Computed values

formula  symmetry  case  method  calculated band gap [eV]  observed
stibnite Sb2S3  Pnma  +1% uniaxial strain along [001]  rVV10  1.24  unstrained Sb2S3 (Pnma): band gap = 1.78 eV (direct)
KLaCs2I6  R3  in the KLaTl2I6 lattice  DFT-HSE06  4.63  -
Sr2Ag2AsPO8  Amm2  -  DFT-r2SCAN  2.15  -
Ge3Si2  R-3m  +4.5% (0001) biaxial strain, out-of-plane dimension fixed  CAM-B3LYP  2.81  Si0.4Ge0.6 (alloy, amorphous): optical gap = 1.41 eV (film, hydrogenated alloy)
In3GaS4  R3m  in the In3GaSe4 lattice  RS-DDH  1.51  -
Ba3Ca3Sr2Ta4O18  P-6  -  DFT-HSE06  5.41  -
CsRbLi3I5  Cm  -  DFT-HSE06  4.85  -
BaYIn2  P4/mmm  -  DFT-HSE06  0.00  -